DFT results

GGA-PBEsol predicts that TaNbS5 in I4mm, No. 107 (under an applied pressure of 3 GPa) has a density of states within about 0.2 eV of the Fermi level of 0.406 states/eV per atom.
r²SCAN gives HfMoSe4 in Cmmm, No. 65 a density of states within about 0.2 eV of the Fermi level of 0.748 states/eV per atom.
GGA-PBEsol gives Mn2Co3Ni3 in Pmm2, No. 25 a density of states within about 0.2 eV of the Fermi level of 1.431 states/eV per atom, a spin polarisation near the Fermi level of 47.03 % and a largest spin moment on one atom of 2.431 μB.
DFT-LDA predicts that PbSi3C2Ge2 in P3m1, No. 156 (under an applied pressure of 6 GPa) has a density of states within about 0.2 eV of the Fermi level of 0.183 states/eV per atom.
AM05 predicts that NbSiC2 in P63mc has a density of states within about 0.2 eV of the Fermi level of 0.409 states/eV per atom.
SCAN predicts that CaCeRu2O6 in R32, No. 155 (under an applied pressure of 2 GPa) has a density of states within about 0.2 eV of the Fermi level of 0.458 states/eV per atom, a spin polarisation near the Fermi level of -99.88 % and a largest spin moment on one atom of 0.894 μB.
TPSS gives Fe2CoNi in P4/mmm, No. 123 a density of states within about 0.2 eV of the Fermi level of 1.135 states/eV per atom, a mean Fermi velocity of 2.453 10⁵ m/s, a spin polarisation near the Fermi level of -75.35 % and a largest spin moment on one atom of 2.707 μB.
GGA-PBE gives Ti4FeIr2Cu in R-3m, No. 166 a density of states within about 0.2 eV of the Fermi level of 0.718 states/eV per atom, a spin polarisation near the Fermi level of 32.25 % and a largest spin moment on one atom of 1.201 μB.
RPBE predicts that PtCuAl4 in I422, No. 97 has a density of states within about 0.2 eV of the Fermi level of 0.393 states/eV per atom.
r2SCAN+D3(BJ) predicts that CdSn2CuO4 in Pmm2 (at 6 GPa) has a density of states within about 0.2 eV of the Fermi level of 0.413 states/eV per atom.
r2SCAN+rVV10 predicts that FeS in P4/nmm, No. 129 (-0.8% equibiaxial strain in (001)) has a density of states within about 0.2 eV of the Fermi level of 0.506 states/eV per atom and a mean Fermi velocity of 3.285 10⁵ m/s.
GGA-PBEsol predicts that FePtNi6 in P4/mmm, No. 123 (+3% equibiaxial strain in (001)) (remark: doubtful) has a density of states within about 0.2 eV of the Fermi level of 1.296 states/eV per atom, a spin polarisation near the Fermi level of -61.62 %, a largest spin moment on one atom of 2.809 μB and an energy relative to the unstrained cell of 14.85 meV/atom.
GGA-PBE predicts that CoAl in R-3m, No. 166 has a density of states within about 0.2 eV of the Fermi level of 0.873 states/eV per atom, a mean Fermi velocity of 3.441 10⁵ m/s, a spin polarisation near the Fermi level of -37.40 % and a largest spin moment on one atom of 0.721 μB.
LDA (VWN)+SOC gives L12 MgAg3 (remark: doubtful) a density of states within about 0.2 eV of the Fermi level of 0.281 states/eV per atom and a mean Fermi velocity of 12.53 10⁵ m/s.
GGA-PBEsol gives HgBa2MnO4 in P4/mmm, No. 123 a density of states within about 0.2 eV of the Fermi level of 0.195 states/eV per atom, a spin polarisation near the Fermi level of 71.68 % and a largest spin moment on one atom of 2.587 μB.
DFT-LDA predicts that NbPtSe2Te2 in P2/m, No. 10 (under an applied pressure of 1 GPa) has a density of states within about 0.2 eV of the Fermi level of 0.738 states/eV per atom.
PBE+D3(BJ) predicts that WVS2Te2 in P-6m2 has a density of states within about 0.2 eV of the Fermi level of 0.385 states/eV per atom, a spin polarisation near the Fermi level of -35.25 % and a largest spin moment on one atom of 0.645 μB.
r²SCAN gives TiMoN2 in P-6m2, No. 187 (-1.5% biaxial strain in (0001), no Poisson relaxation) a density of states within about 0.2 eV of the Fermi level of 0.471 states/eV per atom, an energy relative to the unstrained cell of 9.716 meV/atom and a mean in-plane stress, positive in tension of -10.73 GPa.
DFT-LDA gives Ti2PdAu in Pmm2, No. 25 a density of states within about 0.2 eV of the Fermi level of 1.130 states/eV per atom and a mean Fermi velocity of 2.646 10⁵ m/s.
r²SCAN predicts that Ag2Te in F-43m, No. 216 (under an applied pressure of 2 GPa) (remark: doubtful: the average over energy may be far from the value at the Fermi level itself, and can even change the other way) has a density of states within about 0.2 eV of the Fermi level of 0.038 states/eV per atom.
SCAN predicts that Pt6Ge2Si in P-6, No. 174 has a density of states within about 0.2 eV of the Fermi level of 0.183 states/eV per atom.
rev-vdW-DF2 gives 1T-TiTe2 a density of states within about 0.2 eV of the Fermi level of 0.486 states/eV per atom and a mean Fermi velocity of 4.201 10⁵ m/s.
r²SCAN predicts that CoNi4Cu5 in P-6m2 (remark: doubtful) has a density of states within about 0.2 eV of the Fermi level of 1.083 states/eV per atom.
r²SCAN predicts that Si5C3 in Cm, No. 8 (-0.8% equibiaxial strain in (001)) has a density of states within about 0.2 eV of the Fermi level of 0.108 states/eV per atom, an energy relative to the unstrained cell of 1.547 meV/atom and a mean in-plane stress, positive in tension of -2.155 GPa.
DFT-LDA predicts that NiTe in P63/mmc (on the lattice of TiTe) (remark: doubtful) has a density of states within about 0.2 eV of the Fermi level of 1.025 states/eV per atom and a mean Fermi velocity of 3.320 10⁵ m/s.
SCAN gives NbMoC2 in Pmm2, No. 25 (+1% biaxial strain in (001), no Poisson relaxation) a density of states within about 0.2 eV of the Fermi level of 0.632 states/eV per atom, a mean Fermi velocity of 3.661 10⁵ m/s, an energy relative to the unstrained cell of 5.674 meV/atom and a mean in-plane stress, positive in tension of 7.727 GPa.
GGA-PBEsol predicts that Co6Pd in C2/m has a density of states within about 0.2 eV of the Fermi level of 1.059 states/eV per atom, a spin polarisation near the Fermi level of -72.95 % and a largest spin moment on one atom of 1.703 μB.
GGA-PBEsol gives ZrTiN2 in P4/mmm, No. 123 a density of states within about 0.2 eV of the Fermi level of 0.414 states/eV per atom and a mean Fermi velocity of 7.380 10⁵ m/s.
r²SCAN gives CdSnHg2Se4 in Pmmm, No. 47 (-4.5% equibiaxial strain in (001)) (remark: doubtful: the k-mesh, or the interpolation on it, may be too coarse) a density of states within about 0.2 eV of the Fermi level of 0.177 states/eV per atom.
DFT-LDA predicts that a sheet of MoReS4 (+1% uniaxial strain along a shortest lattice vector) has a density of states within about 0.2 eV of the Fermi level of 0.532 states/eV per atom.
As measured, Ti0.5Nb0.5 (alloy, Im-3m) has a Young's modulus of 85 GPa (polycrystal, annealed 800 °C and water quenched). GGA-PBEsol gives TiNb in Cmmm, No. 65 a density of states within about 0.2 eV of the Fermi level of 1.654 states/eV per atom, a mean Fermi velocity of 3.716 10⁵ m/s, a shear modulus (Hill average) of 37.21 GPa, a Young's modulus (Hill average) of 103.0 GPa, a Poisson's ratio (Hill average) of 0.384 and a longitudinal speed of sound in a polycrystal of 5.345 km/s.
GGA-PBEsol gives MoPtNi in Imm2, No. 44 (+2% axial strain in the [001] direction) a density of states within about 0.2 eV of the Fermi level of 0.665 states/eV per atom, a mean Fermi velocity of 4.177 10⁵ m/s, an energy relative to the unstrained cell of 5.122 meV/atom and a uniaxial stress, positive in tension of 6.124 GPa.